According to DFT (r2SCAN), MgZnK2F6 in Fm-3m has an ε(0) of 7.1.

At the GAM level, CaPdSi in P4/nmm shows a formation energy of -0.41 eV/atom.

According to rSCAN, HfCu2In in Fm-3m has a DOS near E_F (about ±0.2 eV) of 0.304 states/eV per atom and a mean Fermi speed of 7.728 10⁵ m/s.

According to hybrid DFT (HSE06), Mg2LiAg in Fm-3m (in the Mg2PtAg lattice) has a DOS near E_F (about ±0.2 eV) of 0.278 states/eV per atom and a mean Fermi speed of 12.10 10⁵ m/s.